Simulation summary

interstitial O near the interface of SiO₂ with the ±c faces of 4H-SiC, 0.3 Å into the 4H-SiC from interface 1, the Si face, (0001), of 4H-SiC against SiO2, bonded to 1 C + 1 Si at charge 0, bonded to 4 Si at charge -2 by HSE06 (remark: one site in one model; its depth differs with its charge; this method missed its lab check) => C-13 Fermi contact hyperfine constant A_iso of the most spin-polarized atom, charge state -1 96.8 MHz